With r²SCAN, we obtain for CaIr2Zn3 (space group No. 63) a bare plasma frequency ω_pl of 3.96 eV, a root mean square (RMS) electron velocity on the Fermi surface of 5.06 ×10⁵ m/s, a ρ_0λ product of 17.1 ×10⁻¹⁶ Ω m², an ω_p,min of 2.83 eV, a largest principal plasma frequency of 5.04 eV and a resistivity–mean free path product along the best axis of 11.8 ×10⁻¹⁶ Ω m².

With r²SCAN, we obtain for Pd12Cu6Al (space group R-3) a formation energy per atom of -0.2 eV per atom.

Calculations on VNiIrGa (space group No. 119) with r²SCAN yield a V 3d PDOS per atom integrated over occupied states of 3.9, an occupied V 3d band center relative to the Fermi level of -2.51 eV, a Ni 3d PDOS per atom integrated over occupied states of 8.8, an occupied Ni 3d band center relative to the Fermi level of -2.36 eV, an Ir 5d PDOS per atom integrated over occupied states of 8.0 and an occupied Ir 5d band center relative to the Fermi level of -3.76 eV.

Calculations on SrCaCuO3 (space group No. 12) with r²SCAN yield an average spin moment m_s per Cu site including the moments it induces of 0.58 Bohr magnetons.

Calculations on Cs2Li2SiO4 (space group No. 2) with r²SCAN yield a C44 of 23.3 GPa, a C55 of 23.3 GPa, a C66 of 23.4 GPa, a C14 of -0.8 GPa, a C15 of 5.0 GPa and a C16 of -1.8 GPa.

With r²SCAN+rVV10, we obtain for Na4Sc3PaTe8 (space group No. 166) a theoretical E_g (with SOC) of 0.00 eV.

With r²SCAN, we obtain for Mn2Bi3 (space group No. 167) an atomic volume of 27 A^3/atom.

Calculations on K2ScNpSe4 (space group No. 10) with r²SCAN+rVV10 yield a local magnetic moment on Sc of 0.03 Bohr magnetons and a local magnetic moment on Np of 3.70 Bohr magnetons.

Calculations on Y4Ir7Ge6 (space group Im-3m) with r²SCAN yield a first-neighbor distance r(Ir–Ge) of 2.58 Å and a first-neighbor distance r(Y–Ir) of 2.96 Å.

Calculations on Ru5ZnSi4 (space group No. 123) with r²SCAN yield a real part of the relative permittivity at 633 nm of 2.7 and an imaginary part of the dielectric constant at a wavelength of 633 nm of 9.5.

Calculations on YbYGe2O7 (space group C2) with r²SCAN yield a CBM effective mass of 40.00 m_0.

With r²SCAN+rVV10, we obtain for C19H16N4S (space group No. 2) an electron effective mass in a direction tilted 6 degrees from the a axis of 5.9 m_0, a m_e* at 11° from the (010) plane normal of 31 m_0 and a conduction-band effective mass at 17° from the c axis of 32 m_0.